DFT results

At the DFT-r2SCAN level, AgS2O7 [P-1] shows a ∂Eg/∂p of 40.8 meV/GPa, a computed V(dE_g/dV) of -1.10 eV, a computed aV (lowest direct gap) of -1.09 eV, a volume dependence of the magnetic moment, ∂ln m/∂ln V of -0.45 and a bulk modulus of elasticity of 27.0 GPa.
According to DFT-r2SCAN, ZnScGaO4 [R3m] has a ∂Eg/∂p of 22.9 meV/GPa, a computed V(dE_g/dV) of -4.25 eV, a computed aV (lowest direct gap) of -4.29 eV and a bulk modulus of elasticity of 186 GPa.